crystal, symmetry, system, method, remark, result
BaFeCoP2, I-4m2, "neutral iron on the cobalt site (FeCo), 25-atom supercell, elemental reference states", GGA-PBEsol, -, formation energy 0.01 eV
K2Ca2SbBi, P4mm, "Ge substituting for Bi, 1 in 4", r²SCAN, -, net spin moment of the cell 1 μB; largest spin moment on one atom 0.392 μB
LiBa2CuP2, P-6m2, "(11-20) face, thickness t = 8.6 Å", SevenNet-l3i5 (machine-learned potential), -, surface energy 0.59 J/m2
Hf4AuGeN2, P-6m2, "(11-20) face, thickness t = 4.8 Å", r²SCAN, -, surface energy 1.84 J/m2
TaMoN, P4/nmm, "(110) surface, 4.3 Å film", r²SCAN, -, mean distance to the nearest neighbour 2.155 Å; distance between the film's outermost nuclei 2.317 Å; shortest distance between two atoms 2.131 Å
Ti3Ir2CuGaAl2, Amm2, "neutral gallium on the iridium site (GaIr), 27-atom supercell, elemental reference states", WC, doubtful: it includes the strain energy of another functional's geometry, formation energy 1.41 eV
Y3Lu3Ru4Ni2, I4/mmm, -, r²SCAN, -, transverse speed of sound in a polycrystal 2.334 km/s; elastic Debye temperature 292.5 K
Yb2CN2O2, P-3m1, -, r²SCAN+SOC, -, density of states within about 0.4 eV of the Fermi level 2.498 states/eV per atom
Cr3Al4, I4/mmm, "neutral Al vacancy (next to 8 Al and 6 Cr), 35-atom cell", PBEsol+DMFT, -, largest lasting moment of a d shell in the paramagnet 2.051 μB; largest instantaneous moment of a d shell 2.698 μB
NbPt9Zn2, P4/mmm, "aluminum at the zinc position (AlZn), site fraction 1/4", HSE, -, density of states within about 0.4 eV of the Fermi level 0.440 states/eV per atom
Sr3InAlSi2, Imm2, "(010) face, thickness t = 4.8 Å", HSE, doubtful: it includes the strain energy of another functional's geometry, surface energy 0.73 J/m2
AuBiO2, C2/m, -, r²SCAN, -, lattice constant a 12.12 Å; lattice constant b 3.595 Å; lattice constant c 6.749 Å
CdTiO3, Pmc21, "vanadium at the titanium position, site fraction 1/8", HSE, -, calculated gap between filled and empty levels 2.751 eV; net spin moment of the cell 1 μB; largest spin moment on one atom 0.810 μB
In7GaAs6Sb2, Pm, "neutral In vacancy (site 2 of 7), 32-atom cell, from the pure elements", r²SCAN, doubtful, formation energy 2.86 eV
Cd3ZnS3Se, Cm, "(010) surface, 10.2 Å film", HISS, doubtful: it includes the strain energy of another functional's geometry, surface energy 0.36 J/m2
CaEuPBr, P2/m, -, r²SCAN, -, volume 28.1 Å³/atom
Pb3TeO4I2, Amm2, "(010) face, thickness t = 8.6 Å", GGA-PBEsol, -, ionization energy 6.04 eV
SnSiGe2, P-3m1, "(10-10) surface, 3.6 Å film, hydrogen-capped", HSE, -, electron affinity 3.27 eV
NiBi, Cmcm, "(100) face, thickness t = 7.4 Å", r²SCAN, -, surface energy 0.84 J/m2
CuSbS, Pnma, "Nb substituting for Sb, 1 in 8", AM05, doubtful: it includes the strain energy of another functional's geometry, substitution energy 1.44 eV
Co2Ge3O8, C2/m, "Al substituting for Ge (site 2 of 2), 1 in 6", optPBE-vdW, -, net spin moment of the cell 13 μB; largest spin moment on one atom 2.680 μB
TaNb5P6, C2, "neutral phosphorus-site vacancy (VP) (site 2 of 4), 36-atom supercell, elemental reference states", r²SCAN, doubtful, formation energy 4.25 eV
HfNb2VN4, P3m1, "(11-20) surface, 5.9 Å film", GGA-PBEsol, -, surface energy 2.66 J/m2
A15 Mo3Sn, -, "bismuth at the tin position (BiSn), site fraction 1/8", SevenNet-0 (machine-learned potential), -, substitution energy 2.05 eV